Simulation summary

ordered Sn0.5Ge1.5C3 (I-4m2) by DFT-PBEsol => formation enthalpy 0.9 eV per atom
CoNi3In4 (Im-3m) by DFT-HSE06 => formation enthalpy -0.2 eV per atom